DFT results

We ran HSE06 with spin-orbit coupling where it matters, over all directions on CuTaO3 (No. 167) and found that its conduction-band effective mass is 0.62 m_0.
We ran DFT-r2SCAN on ordered Ta3W0.875Mo0.125 (No. 225) and found that its volume is 17 Å³/atom.
We ran DFT-r2SCAN on the (1 0 2) surface plane of ScNiGa5 (No. 123) (no spin) and found that its specific surface energy is 1.1 J m⁻².
When CoCdIn2 (No. 136) is calculated with r²SCAN+rVV10, the formation energy is 0.0 eV/atom.
We ran r²SCAN+rVV10 on the (100) surface of Ba3Au4Sb4 (C2/m) and found that its E_vac − E_F is 4.6 eV.
When the (1 -1 0) surface plane of AgPb16Zr12Ti3O48 (No. 1) is calculated with DFT-r2SCAN, the specific surface energy is 1.0 J m⁻².
When the (0001) surface plane of rhombohedral lanthanum oxyfluoride is calculated with r²SCAN+rVV10, the E_vac − E_VBM is 6.0 eV.
When Ho3Cu3Sb4 (No. 220) is calculated with DFT-r2SCAN (remark: 4f levels left out), the computed band-gap energy is 0.5 eV.
We ran r²SCAN+rVV10 on LiAgIn2S4 (No. 82) and found that its bulk elastic modulus is 50 GPa.
When sodium calcium pyrophosphate (No. 2) is calculated with r²SCAN+U, at the ground state's structure, the estimated energy of the trivalent cerium 5d state below the bottom of the conduction band is 1.00 eV.
We ran DFT-r2SCAN on the (21-31) surface plane of Sc3Si5 (No. 189) and found that its specific surface energy is 1.2 J m⁻².
When Ag5Sb (Cmmm) is calculated with r²SCAN+rVV10, the volume is 18 Å³/atom.
We ran DFT-HSE06 on MnW7(P2O7)8 (No. 2) and found that its computed band-gap energy is 0.9 eV.
When Na3OBr (Pm-3m) is calculated with DD-RSH-CAM with spin-orbit coupling, the computed band-gap energy is 5.5 eV.
When Rb2Pb2Se3 (No. 15) is calculated with r²SCAN+rVV10, the formation energy is -1.0 eV/atom.
We ran r²SCAN+rVV10 on Ba2(O2)F2 (No. 12) and found that its splitting between the lowest and next conduction bands at the conduction band minimum is 0.94 eV, its minimum energy spacing between the highest and second-highest valence bands near the band edge is 0.03 eV, its lowest hole effective mass in any crystal direction is 1.66 m_0, its absolute VBM offset between spin channels is 0.00 eV and its vertical energy spacing from the valence band edge to the next band below is 0.04 eV.
When the (301) surface of Ti3VMo (P21/m) is calculated with DFT-r2SCAN, the E_vac − E_F is 3.4 eV.
We ran RPBE on the (130) surface of CaIrO3 (Cmcm) and found that its DFT-RPBE adsorption energy E_ad of molecularly adsorbed H2 is -0.32 eV.
When Ti11Co4Ga9 (No. 65) is calculated with DFT-r2SCAN, the crystal density is 6.54 g/cc, the energy relative to competing phases is 14 meV atom⁻¹, the cohesive energy is 4.50 eV/atom and the D(E_F) is 0.45 per eV per atom.
When LuAlO3 (Pnma) is calculated with r²SCAN+D4, the bulk elastic modulus is 225 GPa.
We ran DFT-r2SCAN on the (3 3 2) surface plane of Ta4GaB (No. 125) and found that its specific surface energy is 2.9 J m⁻².
We ran r²SCAN+rVV10 on Sc2HfN (No. 71) and found that its magnetization M is 0.0 μB per atom.
When LuBi2O4Br (P4/mmm) is calculated with r²SCAN+rVV10, the crystal density is 9.07 g/cc, the energy relative to competing phases is -62 meV atom⁻¹ and the cohesive energy is 4.99 eV/atom.
When AgIn2SbTe2 (No. 8) (no spin) is calculated with r²SCAN+rVV10, the computed minimum direct band gap is 0.28 eV.
We ran DFT-r2SCAN on MoP2 (Cmc21) (face: (0 1 0)) and found that its average surface energy of the equilibrium crystal shape is 1.60 J m⁻², its fraction of the Wulff shape covered by the predominant {hkl} family is 38 %, its flatness of the minimum-surface-energy crystal shape is 1.15, its degree of elongation of the equilibrium particle shape is 1.01, its sphericity of the Wulff shape is 0.92 and its nanoparticle formation energy (size 5 nm) is -0.366 eV/atom.
We ran the study of doping limits (r²SCAN+rVV10, against HSE06's band edges) on ordered Mg0.5Zn0.5Te0.5Se0.5 (No. 160) and found that its n-type doping limit (E_CBM − E_F) is 0.28 eV and its p-type Fermi level limit above E_v is -0.37 eV.
When Cu2CdSnSe2S2 (No. 5) is calculated with the study of doping limits (r²SCAN+rVV10, against HSE06's band edges), the n-type doping limit (E_CBM − E_F) is 0.233 eV and the p-type Fermi level limit above E_v is 0.08 eV.
We ran G₀W₀@r²SCAN on Nd3NSe3 (No. 62) (remark: 4f levels left out) and found that its lowest direct r2SCAN+G0W0 bandgap is 2.14 eV and its r2SCAN-based G0W0 direct–fundamental gap difference is 0.00 eV.
When Ag2MgSiTe4 (No. 121) is calculated with HSE06 with spin-orbit coupling where it matters, averaged at 300 K, over all directions, the average effective mass of holes with the HSE06 hybrid functional is 0.49 m_0.
When the (0001) surface of Ge2Te3 (P-31m) is calculated with r²SCAN+rVV10, the E_vac − E_F is 5.1 eV.
We ran HSE06 with spin-orbit coupling where it matters, at 300 K on Ag2ZnGeTe4 (No. 82) and found that its HSE06 density-of-states hole mass m_dh is 0.31 m_0.
When the (10-11) surface plane of GaTi4N3 (No. 194) is calculated with DFT-r2SCAN, the specific surface energy is 2.1 J m⁻².